At the DFT-r2SCAN level, hexagonal Se1 V1 (P63/mmc, hexagonal) ((0001) biaxial strain, ε = -0.8%) (remark: not the ground state) shows a density of states within about 0.2 eV of the Fermi level of 0.085 states/eV per atom, a spin polarisation near the Fermi level of 40.87 %, a largest spin moment on one atom of 2.711 μB, an energy relative to the unstrained cell of 1.173 meV/atom and a mean in-plane stress, positive in tension of -1.243 GPa.
At the DFT-r2SCAN level, MnZrF6 (R-3) shows a magnetic moment of 0.62 μB per atom.
At the DFT-PBEsol level, rhombohedral Ga5 In2 N7 (R3m, rhombohedral) shows an elastic constant C33 of 354.0 GPa, an elastic constant C44 of 64.70 GPa, a Poisson's ratio (Hill average) of 0.292, a Vickers hardness (empirical estimate) of 12.17 GPa, a longitudinal speed of sound in a polycrystal of 6.540 km/s and a transverse speed of sound in a polycrystal of 3.544 km/s.
According to DFT-PBEsol, hexagonal Cl1 Na1 (P63/mmc, hexagonal) has a static dielectric constant of 4.4. As measured, Cl1 Na1 (phase not stated) has a static permittivity of 5.9 (at 3 GHz).
According to DFT-HSE06, orthorhombic Ge4 Pb1 Sn1 (Imm2, orthorhombic) has a formation energy of 0.14 eV per atom.
At the DFT-PBEsol level, trigonal Ba1 Ca2 O2 Sr1 Te2 (P3m1, trigonal) (remark: without LO-TO splitting) shows a highest zone-center phonon of 543 cm⁻¹.
According to vdW-DF-C09, trigonal F1 Ir1 S1 (P3m1, trigonal) has a lowest optical phonon at the zone centre (negative if imaginary) of 237.7 cm⁻¹.
According to r2SCAN+D3(BJ)-ATM, orthorhombic perovskite KNbO3 (sheared by +1.12% between the [001] and [100] axes) has a static dielectric constant of 67.9. In experiments on unstrained KNbO3 (Amm2), the static permittivity is 1000 (single crystal, component paired with r42).
According to DFT-HSE06, monoclinic As4 Ca3 Cd2 (C2/m, monoclinic) (keeping the Ca3Cd2P4 lattice) has a computed band gap of 0.00 eV.
According to DFT-HSE06, orthorhombic Ca1 Mg1 P1 Sb1 Sr1 (Cmc21, orthorhombic) has a bulk modulus of 43 GPa.
At the evGW@r2SCAN level, spinel Sn3N4 (Fd-3m) shows a computed smallest direct gap of 1.487 eV. Measurements on it find a band gap of 1.55 eV (γ, spinel).
According to DFT-HSE06, orthorhombic Mg1 Nb2 O5 (Cmcm, orthorhombic) has a volume of 12.4 Å³ per atom.
According to DFT (LDA), inverse perovskite Ca3SnO ((110) biaxial strain, ε = +1.5%) has an energy relative to the unstrained cell of 4.149 meV/atom and a mean in-plane stress, positive in tension of 2.085 GPa.
At the DFT (LDA) level, tetragonal Ge1 Mg1 Rb2 Te4 (I-42m, tetragonal) (remark: doubtful: it includes the strain energy of another functional's geometry) shows a formation energy of -0.68 eV per atom.
At the r2SCAN+D3(BJ) level, tetragonal As1 Si1 Te2 Zr2 (P-4m2, tetragonal) ((001) biaxial strain, ε = +2.25%) shows a volume of 23.5 Å³ per atom.
At the DFT-PBEsol level, Be2Zn5S5Te2 (R3m) shows a shear modulus (Hill average) of 31.32 GPa, a Young's modulus (Hill average) of 81.71 GPa, an elastic constant C11 of 109.5 GPa, an elastic constant C12 of 47.67 GPa and an elastic constant C13 of 41.24 GPa.
At the DFT-HSE06 level, Si4Ge3Sn (Pm) shows a lowest optical phonon at the zone centre (negative if imaginary) of 55.35 cm⁻¹.
At the DFT-HSE06 level, orthorhombic H4 Mg1 Pt1 (Immm, orthorhombic) shows a computed band gap of 0.00 eV.
According to DFT-PBEsol, monoclinic Cd1 Cu1 Ga1 Te3 (Cm, monoclinic) has a volume of 29.1 Å³ per atom.
At the Stillinger-Weber (force field) level, wurtzite ZnTe (sheared by +2.25% between the [0001] and [1-100] axes) shows an energy relative to the unstrained cell of 0.831 meV/atom and a shear stress of 0.419 GPa.
According to DFT-PBEsol, tetragonal Rh3 Ta1 Ti4 (P4/mmm, tetragonal) (keeping the Ti4TaCu3 lattice) (remark: without LO-TO splitting) has a highest zone-center phonon of 278 cm⁻¹.
At the r2SCAN+D3(BJ)-ATM level, Ag2TeI4 (I4/m) (-1.6% biaxial strain in the (100) plane) shows a volume of 34.9 Å³ per atom.
According to r2SCAN+rVV10, SnSeS4 (P2/m) (at 2 GPa) has a lattice constant a of 5.676 Å, a lattice constant b of 3.601 Å, a lattice constant c of 6.159 Å, a density of 4.300 g/cm³, a mean distance to the nearest neighbour of 2.525 Å and a shortest distance from Sn to its first shell of neighbours of 2.551 Å.
At the DFT-r2SCAN level, cubic C1 Ca2 (Fm-3m, cubic) shows a formation energy of 0.19 eV per atom.